{"compound": "Hf2SSe2Te", "space_group": "P3m1", "system": "Te(i)⁰ defect, 24-atom supercell, referenced to the pure elements", "method": "PET-OMat-S (machine-learned potential)", "remark": "doubtful: it includes the strain energy of another functional's geometry", "formation energy [eV]": 2.7}
{"compound": "2H-VS2", "system": "2D sheet, 4-layer", "method": "PBE+D3(BJ)", "average nearest-neighbor distance ⟨dNN⟩ [Å]": 2.347, "thickness between the outermost atoms [Å]": 20.54, "mean layer spacing [Å]": 5.847}
{"compound": "Ba-Ca-Al compound BaCaAl8", "space_group": "Cmmm", "system": "Cs(Ba) defect, sublattice concentration 1/4", "method": "WC", "remark": "doubtful: it includes the strain energy of another functional's geometry", "substitution energy [eV]": 1.9}
{"compound": "lithium indium cobalt oxide Li3InCo2O6", "space_group": "C2/m", "method": "PET-OMat-S (machine-learned potential)", "VRH shear modulus G [GPa]": 53.93, "Hill Young's modulus EH [GPa]": 140.2, "highest zone-center phonon frequency of the computed cell [cm^-1]": 550.1, "LiCoO2–LiInO2 mixing energy (R-3m endmembers as reference) [meV/atom]": 51.01, "Poisson's ratio (Hill)": 0.300, "longitudinal sound speed in the polycrystalline material [km/s]": 6.005}
{"compound": "GeCrTe3", "system": "Cr-site vanadium in a sheet, V doping level: 25%", "method": "r2SCAN meta-GGA", "total spin moment per cell [μ_B]": 11, "highest spin moment of any atom [μ_B]": 3.344}
{"compound": "Ta2TiC3", "space_group": "P-3m1", "system": "B substituting for C (next to 6 Ta), 1 in 12", "method": "DFT (PBEsol)", "substitution energy [eV]": 0.1}
{"compound": "Ni-W compound NiW", "system": "(110) slab, t ≈ 9 Å, outermost W atoms replaced with Ru", "method": "DFT (PBE)", "density of states within about 0.2 eV of the Fermi energy [states/eV per atom]": 1.052}
{"compound": "PbGeO3", "space_group": "R3c", "system": "Va(Ge)⁰ defect, 30-atom supercell, referenced to the pure elements", "method": "DFT (PBE)", "remark": "doubtful", "formation energy [eV]": 4.7}